Simulation summary

HSE12+SOC gives PbCdAg2S2Se2 [Fmm2] ([100], [010] shear strain component = +1.2%) an energy relative to the unstrained cell of 0.094 meV/atom and a shear stress of 0.091 GPa. GGA-PBEsol gives ordered In0.5Al0.5P0.5As0.5 [P3m1] ([1-100], [0001] shear strain component = +4.5%) an energy relative to the unstrained cell of 4.153 meV/atom and a shear stress of 1.226 GPa. SevenNet-l3i5 (machine-learned potential) gives τ-AlMn [P4/mmm] (-1.6% biaxial strain parallel to (110)) an energy relative to the unstrained cell of 3.901 meV/atom and a mean in-plane stress, positive in tension of -3.028 GPa. PET-OMat-S (machine-learned potential) predicts that GaAgSe2 [P-4m2] (+1.6% [110] uniaxial strain) has an energy relative to the unstrained cell of 0.585 meV/atom and a uniaxial stress, positive in tension of 0.466 GPa. HSE predicts that Si4GeSn3 [P2] (+2.4% uniaxial strain along [001]) has an energy relative to the unstrained cell of 4.057 meV/atom and a uniaxial stress, positive in tension of 2.160 GPa. SevenNet-l3i5 (machine-learned potential) gives LiSi2P3 [Imm2] ([001], [100] shear strain component = +2.25%) an energy relative to the unstrained cell of 1.125 meV/atom and a shear stress of 0.833 GPa. PET-OMAD-S (machine-learned potential) gives AlB5N6 [P3m1] (+1.5% biaxial strain parallel to (0001)) an energy relative to the unstrained cell of 7.569 meV/atom and a mean in-plane stress, positive in tension of 11.84 GPa. PET-OMat-S (machine-learned potential) gives Ca2YS3 [P-3m1] (-1.5% uniaxial strain along [0001]) an energy relative to the unstrained cell of 1.444 meV/atom and a uniaxial stress, positive in tension of -1.367 GPa. r²SCAN predicts that 4H-SiC [P6_3mc] (-2.4% biaxial strain parallel to (0001)) has an energy relative to the unstrained cell of 24.77 meV/atom and a mean in-plane stress, positive in tension of -16.67 GPa. r2SCAN+D3(BJ) gives 3R-WS2 ([1-100] axis strained by -2.4%, remaining dimensions unchanged) an energy relative to the unstrained cell of 8.784 meV/atom and a uniaxial stress, positive in tension of -6.696 GPa. HSE gives Ir2CoScB2 [Cccm] (-1% biaxial strain parallel to (010)) an energy relative to the unstrained cell of 3.733 meV/atom and a mean in-plane stress, positive in tension of -4.957 GPa. MACE-MPA-0 (machine-learned potential) gives GaAlSrB2O7 [R3] (+1.5% biaxial strain parallel to (0001)) an energy relative to the unstrained cell of 3.586 meV/atom and a mean in-plane stress, positive in tension of 2.592 GPa. r2SCAN+D4 predicts that LaInF6 [Fm-3m] (+2% biaxial strain in the (001) plane) has an energy relative to the unstrained cell of 10.30 meV/atom and a mean in-plane stress, positive in tension of 3.677 GPa. GGA-PBEsol gives Ni4Sn5Ge3 [P-43m] (+1.6% uniaxial strain along [001]) an energy relative to the unstrained cell of 1.830 meV/atom and a uniaxial stress, positive in tension of 2.067 GPa. rigid-ion Morse (force field) gives GdCuO2 [P63/mmc] (-3% biaxial strain in the (0001) plane) (remark: doubtful: it relaxed to a cell whose proportions differ from the given one's by over 8%) an energy relative to the unstrained cell of 14.27 meV/atom and a mean in-plane stress, positive in tension of -5.070 GPa. GGA-PBEsol predicts that SrCa3O4 [Pm-3m] (+3% biaxial strain in the (001) plane, other dimensions held) has an energy relative to the unstrained cell of 18.76 meV/atom and a mean in-plane stress, positive in tension of 6.613 GPa.